PBEsol on HSE06 geometries predicts that Y_Ti-Hᵢ in anatase titanium dioxide (charge +1, spin 1/2, about Cs symmetry, nucleus: O with 3 Ti at 1.92 to 1.99 Å, 2.69 Å from the atom with the most spin, mean of 2 alike) (remark: a lower, rearranged state exists) has an isotropic ¹⁷O hyperfine coupling a of -7.64 MHz, an axial ¹⁷O hyperfine coupling b (A∥ = a + 2b) of -10.1 MHz and a net spin on the atom (in its Voronoi cell) of 0.064 electrons.
rev-vdW-DF2//r2SCAN+rVV10 predicts that the reaction Al(OiPr)2* + F* + iPrOH(g) → Al(OiPr)3* + HF(g) at a top Al atom (originally bonded to 6 F) on six-coordinate site of α-AlF₃(011̄2) (1.92 nm² surface cell) (remark: not checked against measurements; a state may be metastable) has a reaction energy of the ligand's uptake of 1.26 eV.
DD-r2SCAN predicts that Sc_Si-V_Si in 4H-silicon carbide (at the h site of Si and the k site of Si, spin moment 3 μB in charge state -2 and 2 μB in charge state -3) (remark: the same atoms are lower as another defect; the spin is unsure; the pair isn't bound at some charges) has a mass-weighted displacement ΔQ between the charge states (-2/-3) of 1.58 amu^½ Å and a largest displacement of an atom between the charge states (-2/-3) of 0.19 Å.
PBE0-D3(BJ)//ωB97X-D3(BJ) predicts that the gas-phase dissociative ionization e⁻ + Hf(NMe2)(OH)2 → Hf(OH)2 + NMe2⁺ (rearranged) + 2 e⁻ (remark: not checked against measurements) has a thermochemical threshold energy at 0 K of 9.73 eV.
LAK on r2SCAN geometries predicts that an O atom (bonded to 3 In; 2.78 Å from the defect) at an O vacancy holding one H (charge +1; as H on metal; the missing O was bonded to 3 In and 1 Zn; nearest metals In at 1.9 Å, In at 2.3 Å, In at 2.3 Å, Zn at 2.7 Å and In at 3.3 Å) in a-In-Zn-O (cation ratio In:Zn = 2:1) (remark: such values missed their lab check; a learned potential made the glass) has a quadrupole coupling C_Q of ¹⁷O of 4.73 MHz.
HSE06-D3(BJ)//r2SCAN+rVV10 gives the etch step (*Ge)2(*GeH)Ge(CH3) + HF(g) → (*Ge)2GeF(CH3) + *GeH2 (HF breaking the Ge-Ge dimer bond) on (2×1)-reconstructed Ge(100) surface with each dimer atom capped by a single H (1.28 nm² surface cell) (remark: its k-points omit Γ, so the gap may be too wide) a theoretical gap of the thin slab with its surface states (before the step) of 1.75 eV, a highest occupied level of the slab (before the step, relative to vacuum) of -4.97 eV, a lowest unoccupied level of the slab (before the step, relative to vacuum) of -3.23 eV, a theoretical gap of the thin slab with its surface states (at the transition state) of 1.58 eV and a theoretical gap of the thin slab with its surface states (with the products adsorbed) of 1.85 eV.
hybrid DFT (HSE06) predicts that a single F-for-O substitution in an amorphous oxide with cation composition In:Ga:Zn = 1:2:1 (3-fold O site, pre-defect distances 1.82/1.90 Å to Ga and 2.20 Å to In) (remark: a learned potential made the glass; not checked against measurements; one site in one model) has a Fermi level, counted upwards from the conduction band minimum, at which the ion takes two electrons and parts into a neutral O vacancy and a distant ion (charge +1) of 0.43 eV.
DFT (LDA) predicts that 6L-WSe₂, AbA CaC AbA CaC AbA BcB stacked (anion positions in capital letters, lowest atomic plane first) (remark: not checked against measurements) has a mean electrostatic potential at layer 2's atoms minus layer 1's (from the bottom) of 76.4 mV, a mean electrostatic potential at layer 3's atoms minus layer 2's (from the bottom) of -61.2 mV, a mean electrostatic potential at layer 4's atoms minus layer 3's (from the bottom) of 60.9 mV, a mean electrostatic potential at layer 5's atoms minus layer 4's (from the bottom) of -63.6 mV and a mean electrostatic potential at layer 6's atoms minus layer 5's (from the bottom) of -78.3 mV.
optB88-vdW//rev-vdW-DF2 gives Ti(CH3C(CH3)O) adsorbed on Si/Ti-terminated C54-TiSi2(131) (axes a < b < c) (remark: the same calculation in rev-vdW-DF2 missed its lab check) a formation energy (against Ti(s), CH4(g), H2O(g) and H2(g)) of 0.31 eV.
DFT (r2SCAN) predicts that dinickel silicide(0 0 1) (space group #62) (Co₂Si-type structure (b < a < c), 21.0 Å slab relaxed in a 1×1 cell, cleaved between atomic planes 0.63 Å apart, Ni-terminated on both sides, Ni atom 1.65 Å below the outermost atom) has an outward displacement from the bulk site of 0.05 Å, a lateral displacement from the bulk site of 0.04 Å, a Bader charge of -0.33 e and a shortest Ni-Si distance of 2.269 Å.
LAK on r2SCAN geometries gives a Zn atom (bonded to 4 O at 1.90 to 2.04 Å) in a-In-Zn-O (cation ratio In:Zn = 1:5) (undefected host, quenched structure no. 6) (remark: such values missed their lab check; a learned potential made the glass) a quadrupole coupling C_Q of ⁶⁷Zn of 19.9 MHz.
DFT (r2SCAN) predicts that interstitial silicon (Siᵢ) diffusion in TiTaN₂ (space group #141) (atomically ordered alloy) has a Bader charge of Si (in the lowest state) of -0.19 e, a magnetic moment of Si (in the lowest state) of 0 μB, a relaxation volume (in the lowest state) of 24.3 Å³ and a shortest Si-N distance (in the lowest state) of 1.69 Å.